formula, symmetry, case, theory, remark, formation energy with Fermi level in mid gap [eV]
TmAcWO6, P312, "interstitial H, in the growth that favours it most", r²SCAN with HSE06 band edges, -, -0.24
rhombohedral CdAlAsSe, No. 160, "C_{As} defect, in the growth that favours it most", r²SCAN+rVV10 with HSE06 band edges, -, 2.01
monoclinic Cd3Se2S, No. 9, "V_{S} defect, in the growth that favours it most", r²SCAN+rVV10 with HSE06 band edges, further charges may be stable, 1.22
chalcopyrite ZnSiSb2, -, "Si_{Zn} defect, in the growth that favours it most", r²SCAN+rVV10 with HSE06 band edges, further charges may be stable, 2.15
BaSi4O9, P321, "Cr on Si's site, site 6g at 0.15 0.66 0.41, in the growth that favours it most", r²SCAN with HSE06 band edges, -, 0.84
orthorhombic In4As3P, No. 25, "P_{i} defect, in the growth that favours it most", r²SCAN+rVV10 with HSE06 band edges, -, 2.58
triclinic Sr2Sc2(B2O5)(BO3)2, No. 2, "Li_{Sr} defect, in the growth that favours it most", r²SCAN with HSE06 band edges, further charges may be stable, 0.35
monoclinic BaGa2Si2O8, No. 15, "P_{Si} defect, site 8f at 0.08 0.36 0.52, in the growth that favours it most", r²SCAN with HSE06 band edges, -, -0.57